| crystal | space group | system | lab value | functional | result |
|---|---|---|---|---|---|
| TaSiGe2 | P-4m2 | - | - | PET-OMAD-S (machine-learned potential) | lowest optical phonon at the zone centre (negative if imaginary) 42.89 cm⁻¹ |
| ordered In0.5Al0.5Sb | Cm | -1% (100) biaxial strain | - | DFT-PBE | lattice constant a 6.454 Å; lattice constant b 5.688 Å; lattice constant c 6.342 Å; density 6.219 g/cm³; mean distance to the nearest neighbour 2.851 Å; shortest distance from In to its first shell of neighbours 2.957 Å |
| BaPbSn2O6 | Amm2 | -1.5% (100) biaxial strain | - | HSE06@PBE | calculated smallest direct gap 3.674 eV |
| WSiC2 | P3m1 | - | - | DFT-PBEsol | bulk modulus 234 GPa |
| GeSe | - | 2D sheet | - | DFT-PBE | ionization potential 4.53 eV |
| WTiO4 | P21/c | uniaxial strain ε = +2% along [100] | - | DFT-PBE | density of states within about 0.4 eV of the Fermi level 0.555 states/eV per atom; energy relative to the unstrained cell 2.236 meV/atom; uniaxial stress, positive in tension 3.660 GPa |
| B3 AlSb | - | -2.4% [110] uniaxial strain, lateral dimensions fixed | unstrained AlSb (F-43m): electronic permittivity 9.9 | DFT-PBEsol | lowest optical phonon at the zone centre (negative if imaginary) 317.3 cm⁻¹; mean electronic relative permittivity 11.67 |
| Mn3Fe2RuAs3 | Amm2 | +1.6% uniaxial strain along [100] | - | DFT-PBE | lattice constant a 3.517 Å; lattice constant b 10.93 Å; lattice constant c 6.430 Å; density 8.091 g/cm³; mean distance to the nearest neighbour 2.443 Å; shortest distance from Mn to its first shell of neighbours 2.511 Å |